DFT results

formula, space group, case, method, remark, result
"hydroxylated α-cristobalite SiO2(101) (single silanols, 4.9 OH/nm²)", -, "band of the Mo-O stretch of O bonded to Mo (one mode per cell) at the reacting site before the step O-MoOCl3* + NH3 → O-MoOCl2(NH2)* + HCl (earlier: MoOCl4 binds at O-H and loses Cl as HCl), A_cell = 1.6 nm²", r²SCAN+rVV10, not checked against measurements, "infrared intensity (per cell, field normal to the surface) 11 km/mol"
one Ni adatom on the Ru(0001) surface biaxially compressed by 1.5%, -, -, r²SCAN+rVV10, -, distance to the nearest Ru atom (at its lowest site) 2.38 Å; height above the clean surface's outermost atom (at its lowest site) 1.79 Å; Bader charge (at its lowest site) 0.05 e; magnitude of its Hirshfeld spin moment (at its lowest site) 0.51 μB; energy in the hcp hollow less that in the fcc hollow -0.172 eV
Ti(CH3CH(CH3)O)4 adsorbed on Si/Ti-terminated C54-TiSi2(131) (axes a < b < c), -, -, detailed balance with unit sticking on optB88-vdW//rev-vdW-DF2, the same calculation in rev-vdW-DF2 missed its lab check on binding energies, log10 of the desorption rate constant in s⁻¹ (200 °C) -20.4; log10 of the desorption rate constant in s⁻¹ (300 °C) -13.1; log10 of the desorption rate constant in s⁻¹ (400 °C) -8.0
amorphous indium gallium zinc oxide with an atomic ratio of In:Ga:Zn = 1:2:1, -, "Ga atom (bonded to 5 O at 1.85 to 2.14 Å), pristine, quenched model 6", LAK on r²SCAN geometries, such values missed their lab check; a learned potential made the glass, quadrupole coupling C_Q of ⁷¹Ga 17.3 MHz
4H-silicon carbide, -, "Ge(Si)–V(C) pair, 4H polytype, charge 0, on the C site with 4 Si at 1.89 Å and the Si site with 4 C at 1.89 to 1.90 Å, atom: C with 3 Si at 1.87 to 1.90 Å and 1 Ge at 2.10 Å, 2.1 Å from the defect", PBEsol ΔSCF on r²SCAN geometries, such values missed their lab check, core-level C 1s binding-energy shift (relative to the same site in the perfect crystal) 0.15 eV; core-level C 1s binding-energy shift (relative to the mean over C's sites in the perfect crystal) 0.12 eV
dissociation of adsorbed CHOH into adsorbed HCO and H on Rh(100), -, -, RPBE//rev-vdW-DF2, not checked against measurements, reaction energy (each species adsorbed separately) -0.46 eV
the reaction Mo(N(CH3)2)4* + O* → Mo(CH3NCH2)(N(CH3)2)3* + OH* on Mo(321) precovered with 10.8 O per nm², -, 1.67 nm² cell, harmonic transition-state theory on r²SCAN+rVV10//rev-vdW-DF2, "the same calculation in rev-vdW-DF2 missed its lab check on clean surfaces' barriers; the layer rearranges into a higher form than its reference, and a lower one may exist; may be too fast, as any rise to the separated fragments isn't counted", "log10 of the forward rate constant in s⁻¹ (200 °C, per site at unit coverages) 0.9; log10 of the forward rate constant in s⁻¹ (300 °C, per site at unit coverages) 3.0; log10 of the forward rate constant in s⁻¹ (400 °C, per site at unit coverages) 4.5"
monoclinic hafnia, "P21/c, #14", "Ba(Hf)–H(i) pair, total magnetic moment 1 μB for q = 0 and 0 μB for q = -1, metastable configuration at q = -1", DFT-r2SCAN, one charge is never the lowest (negative U), mass-weighted displacement ΔQ between the charge states (0/-1) 5.00 amu^½ Å; largest displacement of an atom between the charge states (0/-1) 0.30 Å
RuTi, "Pm-3m, #221", "Ge diffusion via vacancies, Ru-site substitutional–vacancy pair, vacancy also on the Ru site", PBEsol on r²SCAN geometries, the same calculation in r2SCAN missed its lab check; an upper bound, activation energy of diffusion at a fixed vacancy concentration 4.00 eV
monoclinic zirconium dioxide, "P21/c, #14", "Cu(Zr) center, M_tot = 1 μ_B at q = 0, M_tot = 0 μ_B at q = -1", DFT-r2SCAN, the spin is unsure, mass-weighted displacement ΔQ between the charge states (0/-1) 2.54 amu^½ Å; largest displacement of an atom between the charge states (0/-1) 0.24 Å
amorphous indium gallium zinc oxide with an atomic ratio of In:Ga:Zn = 2:1:3, -, "In atom (with a share of the trapped electrons; neighbours O at 2.12, 2.28, 2.34, 2.38 and 2.43 Å; nearest metal Zn at 2.77 Å; 2.74 Å from the defect) at interstitial H (charge -1; as a hydroxyl; nearest metals Zn at 2.5 Å, In at 2.5 Å, Zn at 2.5 Å, Zn at 2.6 Å and In at 2.7 Å)", r²SCAN ΔSCF, "not checked against measurements; a learned potential made the glass; it may ionize in a larger cell; metals trap two of the electrons, and in HSE06 such forms are almost never as stable as charge +1; without the cell's charged background, about 0.2 eV higher per unit of positive charge", core-level In 3d binding-energy shift (relative to its element's mean in the defect-free film) -0.82 eV
shorted metal-ferroelectric-metal structure of Pca2_1 Hf0.5Zr0.5O2(001) with O-terminated RuO2(100) as top and bottom electrodes, -, "8 cation planes thick, ordered alloy, rutile RuO2 strained to fit the film, abrupt single-domain model, polarization counted from cubic fluorite, with 1/2 N added for each outermost cation at its top interface, polarized away from the top interface", RPBE on r²SCAN+rVV10 geometries, not checked against measurements; an energy is sensitive to spin; the reference film became distorted at an interface; includes any change in the interface's reconstruction, "energy change from the stoichiometric interface (relative to N2 at 0 K, uncorrected) 2.68 eV per N added"
adsorbate-free Ta(110), -, "C atom (in C4H12NSi; bonded to 3 H and N; one of 2 alike) of reacted SiMe2(NMe2)2 (split into C4H12NSi (on Ta), C2H5N (on Ta) and H (on Ta)), adsorbate coverage of 0.81 per nm²", PBEsol ΔSCF on r²SCAN+rVV10 geometries, not checked against measurements; other products may be lower, "core-level C 1s binding-energy shift (relative to C bonded to 3 H and N in gaseous SiMe2(NMe2)2, after adding the adsorbate-free surface's work function) -0.55 eV"
amorphous InGaZnO4 with 6.9 OH per nm², -, "band of the Ga-O stretch of O bonded to Ga and W (one mode per cell) at the reacting site after the step O-H* + WF6 → O-WF5* + HF, 1.2 nm² cell", DFT-PBEsol, "not checked against measurements; one small patch, and a learned potential made the glass; the product may have lower forms; less sure, as it couples to atoms that were held", "infrared intensity (per cell, field normal to the surface) 7.7 km/mol"
P at the coincidence boundary between Ir (111) and TiN (001), -, "one impurity atom per 1.02 nm², near-coincidence match of 16:11 surface cells, in-plane rotation 4.3°, misfit accommodated by straining TiN 3.6% and 0.3%", DFT-r2SCAN, "this method missed its lab check; an idealized interface, with no sites tried inside the TiN", Rice-Wang change in the work of separation per solute atom (negative if embrittling) (solute on the TiN fracture surface) -0.03 eV; change in the work of separation per area (solute on the TiN fracture surface) 0.00 J/m²
ordered GeSe0.75S0.25, "P-1, #2", "Re(Ge) center, at the 2i position of the ordered alloy, a site surrounded by 1 S and 2 Se atoms at 2.53 Å on average", DD-RSH-CAM, -, "distance from the Re atom to its nearest neighbour, S (charge +1) 2.37 Å; displacement of the Re atom from the lattice site (charge +1) 0.85 Å; distance from the Re atom to its nearest neighbour, S (charge 0) 2.39 Å; displacement of the Re atom from the lattice site (charge 0) 0.93 Å; distance from the Re atom to its nearest neighbour, S (charge -1) 2.45 Å; displacement of the Re atom from the lattice site (charge -1) 0.92 Å"
alpha-aluminum oxide, -, "Mo(Al) center, charge +1, spin 1, about C1 symmetry, nucleus: Al with 6 O at 1.85 to 1.97 Å, 3.27 Å from the atom with the most spin", r²SCAN on HSE06 geometries, -, quadrupole coupling eQVzz/h of ²⁷Al 1.48 MHz; net spin on the atom (in its Voronoi cell) 0.004 electrons
amorphous indium gallium zinc oxide with an atomic ratio of In:Ga:Zn = 4:2:3, -, "Ga atom (bonded to 4 O; 3.43 Å from the defect) at an O vacancy (charge +2; the missing O was bonded to 1 In, 1 Ga and 1 Zn; nearest metals In at 2.3 Å, Zn at 2.7 Å, Zn at 2.7 Å, Ga at 3.2 Å and Ga at 3.4 Å)", DFT-r2SCAN, such values missed their lab check; a learned potential made the glass; includes a lasting rearrangement of the glass, quadrupole coupling C_Q of ⁷¹Ga 19.4 MHz; field-gradient asymmetry η 0.72
"layered hexagonal phase of Al0.67Sc0.33N containing magnesium at 4.17% and titanium at 4.17% of the cation sites, constrained to stay flat", -, "relaxed lattice parameters and positions (zero stress), one Al28Sc16Ti2Mg2N48 SQS, no configurational averaging", r²SCAN+rVV10, -, effective coordination number of Al 4.6; mean bond length of Al 1.979 Å; effective coordination number of Sc 4.9; mean bond length of Sc 2.112 Å; effective coordination number of Ti 4.8; mean bond length of Ti 2.000 Å
Ag at the coincidence interface of Cu(111) with two sheets of 2H-MoS2, -, "one impurity atom per 1.04 nm², near-coincidence match of 19:12 surface cells, in-plane rotation 6.6°, misfit accommodated by straining MoS2 -0.2% and -0.2%", r²SCAN+rVV10, "the same calculation in r2SCAN missed its lab check; an idealized interface, with no sites tried inside the MoS2", Rice-Wang change in the work of separation per solute atom (negative if embrittling) (solute on the Cu fracture surface) -0.35 eV; change in the work of separation per area (solute on the Cu fracture surface) -0.05 J/m²
hafnon (hafnium orthosilicate), -, "Al(Si)–P(Si) pair, charge +1, spin 1/2, about Cs symmetry, nucleus: Si with 4 O at 1.63 Å, 3.31 Å from the atom with the most spin", DFT-HSE06, the isotropic part lacks core polarization, isotropic ²⁹Si hyperfine coupling a 1.53 MHz; axial ²⁹Si hyperfine coupling b (A∥ = a + 2b) -0.32 MHz
ordered Hf0.5Zr0.5O2, "Pc, #7", "Ga(Hf)–N(O) pair, polar orthorhombic phase, Hf and Zr in alternate (001) planes, charge +3, spin 1/2, on the O site with 1 Hf and 2 Zr at a mean 2.11 Å, about C1 symmetry, nucleus: Hf with 7 O at 2.09 to 2.27 Å, 2.98 Å from the atom with the most spin", DFT-HSE06, the isotropic part lacks core polarization, isotropic ¹⁷⁷Hf hyperfine coupling a 20.0 MHz; axial ¹⁷⁷Hf hyperfine coupling b (A∥ = a + 2b) 1.82 MHz
gas-phase dissociation Ta(NtBu)(NMe2)2⁺ → Ta(NtBu)(NMe2) + NMe2⁺ (rearranged), -, -, ωB97M-V//ωB97X-D3(BJ), not checked against measurements, dissociation energy at 0 K 3.74 eV
(2×1)-reconstructed Ge(100) surface with one SH/H pair on every dimer and all SH on the same side of the row, -, "etch step (*Ge)2(*GeH)Ge(SH) + HBr(g) → (*Ge)2(*GeH)GeBr + H2S(g) (HBr replacing SH), at the Ge whose 2.27 Å bond ruptures, initially bound to S at 2.27 Å and to Ge at 2.45, 2.46 and 2.51 Å, lateral cell area 1.28 nm²", r²SCAN+rVV10, not checked against measurements, "adsorption energy before reaction (negative if bound) -0.40 eV; reaction energy (from the separated reactants to the separated products) -0.38 eV; reaction energy (from the separated reactants to the adsorbed products, before desorption) -0.58 eV; desorption energy of the gaseous product 0.20 eV"